DFT results

harmonic transition-state theory on rev-vdW-DF2 run on reaction Ta(N(CH3)2)N* → TaN* + N(CH3)2* on N-terminated ε-TaN(10-11) (remark: this method missed its lab check on barriers) finished: log10 k_f(200 °C) in s⁻¹ = 4.4, log10 k_f(300 °C) in s⁻¹ = 5.8, log10 k_f(400 °C) in s⁻¹ = 6.8, log₁₀(k_−1/s⁻¹), reverse step, per site with θ = 1 for each reacting adsorbate, T = 300 °C = 7.7